First-principles data

Ti3Fe2Zn (space group #123); r2SCAN; E_f -0.23 eV atom⁻¹
LaAg6Zn2 (space group #123); r2SCAN; E_f -0.15 eV atom⁻¹
Rb2CeSb2O6 (space group #12); r2SCAN+rVV10; E_f -2.18 eV atom⁻¹
Pr4CuBr5 (space group #12); r2SCAN+rVV10; E_f -1.52 eV atom⁻¹
La8Co2In3 (space group #31); r2SCAN; E_f -0.36 eV atom⁻¹
Sc2GeSe (space group Pmmn); r2SCAN; E_f -1.42 eV atom⁻¹
Ra2SrRhO6 (space group #225); r2SCAN; E_f -2.14 eV atom⁻¹
TiCoIr6 (space group #123); r2SCAN; E_f -0.35 eV atom⁻¹
Ru2HfIn (space group #123); r2SCAN; E_f -0.50 eV atom⁻¹
Ca3InSb2N (space group #71); r2SCAN+rVV10; E_f -0.99 eV atom⁻¹
TlSi3BO8 (space group #2); r2SCAN; E_f -2.70 eV atom⁻¹
Tl3Ce3GeSe8 (space group #166); r2SCAN+rVV10; E_f -1.24 eV atom⁻¹
C18H17NO (space group #2); r2SCAN+rVV10; E_f -0.07 eV atom⁻¹
Pb2MnAlS5 (space group #36); r2SCAN; E_f -0.88 eV atom⁻¹
potassium yttrium polyphosphate (space group #15); r2SCAN; E_f -2.66 eV atom⁻¹
La5SnSe4 (space group #87); r2SCAN+rVV10; E_f -2.02 eV atom⁻¹
Ca3IrGe3 (space group #63); r2SCAN; E_f -0.72 eV atom⁻¹
Mg2FeNb2O8 (space group #15); r2SCAN+U; E_f -2.83 eV atom⁻¹
Y2Cu4GaAl3 (space group #115); r2SCAN; E_f -0.45 eV atom⁻¹
ScRh2Sb (space group #123); r2SCAN; E_f -0.80 eV atom⁻¹
CaPdGeO5 (space group #15); r2SCAN; E_f -1.74 eV atom⁻¹
C17H16N2S3 (space group P-1); r2SCAN+rVV10; E_f 0.01 eV atom⁻¹
cesium zinc trifluoride (space group #194); r2SCAN; E_f -2.77 eV atom⁻¹
LiVF6 (space group #12); r2SCAN; E_f -3.04 eV atom⁻¹